With r²SCAN, we obtain for Cl4I2PtRb2 (I4/mmm, No. 139) an electronic part of the relative permittivity at the r²SCAN level of 4.56.